Formula; Space group; Theory; Result
MgRuP; P4/nmm; r2SCAN; "reflection dip wavelength λ_dip 420 nm; dip reflectivity R_dip 37 %"
LaYIr2B2N2; P4mm; r2SCAN; "lanthanum 5d density of states at the Fermi energy per eV per lanthanum atom 0.18; lanthanum 4f density of states at the Fermi energy per eV per lanthanum atom 0.027; yttrium 4d density of states at the Fermi energy per eV per yttrium atom 0.21; iridium 5d density of states at the Fermi energy per eV per iridium atom 0.31; boron 2p density of states at the Fermi energy per eV per boron atom 0.16; nitrogen 2p density of states at the Fermi energy per eV per nitrogen atom 0.067"
YAuZn; Pnma; r2SCAN; "interband ε_2 at 3 eV 7.6; interband ε_2 at 5 eV 7.5"
NaSr2AcO4; P2/m; r2SCAN; "d_NN(Ac–O) 2.49 Å; d_NN(Sr–O) 2.52 Å; d_NN(Na–O) 2.53 Å"